{"compound": "hexacoordinate site on the (01-12) face of GaF3", "system": "reaction Ga* + 3 F* + 2 Ga(NMe2)3(g) → Ga vacancy + 3 GaF(NMe2)2(g) at a top Ga atom (originally bonded to 6 F), surface unit cell of 2.01 nm²", "method": "HSE06-D3(BJ)//r2SCAN+rVV10", "remark": "r2SCAN+rVV10 missed its lab check on which materials etch", "overall reaction energy per atom removed [eV]": 3.42}
{"compound": "CaF2(111)", "system": "reaction Ca* + 2 F* + 2 Ga(NMe2)3(g) → Ca vacancy + Ca(NMe2)2(g) + 2 GaF(NMe2)2(g) at a top Ca atom (originally bonded to 7 F), surface unit cell of 1.52 nm²", "method": "r2SCAN+rVV10", "remark": "this method missed its lab check on which materials etch", "overall reaction energy per atom removed [eV]": 8.42}